Q: What does PBEsol+DMFT give for In substituting for Al in Heusler TiCo2Al (space group Fm-3m) (1 in 8)?
A: The maximum PM-phase persistent d-shell moment is 0.392 μ_B and the highest instantaneous on-site magnetic moment of the d electrons is 1.583 μ_B.

Q: What does r²SCAN give for a (110)-oriented surface of IrRhZnSi (space group #216) (slab thickness = 6.3 Å)?
A: The mean NN distance is 2.497 Å, the extent of the slab's atomic coordinates along the surface normal is 5.025 Å and the minimum nearest-neighbour distance is 2.465 Å.

Task: estimate the rSCAN result for a neutral vacant germanium site (Va<sub>Ge</sub>) in SnGe<sub>2</sub>SiO<sub>8</sub> (space group #65) (24 atoms/cell).
Answer: net magnetic moment of the simulation cell (spin only) 4 μ_B and maximum local spin moment 0.529 μ_B

Q: What does r²SCAN+rVV10 give for HfNiP (space group #62)?
A: The electronic density of states near the Fermi level (within about 0.4 eV) is 0.463 states/eV per atom.

Q: What does PBEsol give for stannite-type Cu<sub>2</sub>HgGeS<sub>4</sub>?
A: The ΔE<sub>f</sub> is -0.35 eV per atom.

Q: What does LDA give for VB (space group #11)?
A: The electronic density of states near the Fermi level (within about 0.4 eV) is 0.332 states/eV per atom.

Q: What does vdW-DF2 give for a (10-10)-oriented surface of Y<sub>3</sub>Bi<sub>2</sub>S (space group #164) (slab thickness = 14.6 Å)?
A: The E<sub>vac</sub> − E<sub>F</sub> is 3.23 eV.

Q: What does r²SCAN+SOC give for Ag2HgGeS2Te2 (space group Fmm2)?
A: The electronic density of states near the Fermi level (within about 0.4 eV) is 0.091 states/eV per atom.